1. (11$\bar{2}$0) ordered ScTe$_{0.5}$Se$_{0.5}$ surface (R$\bar{3}$m, #166), 13.8 Å film: HISS density of electronic states g(E) within roughly 0.2 eV on either side of the Fermi level 0.364 states/eV per atom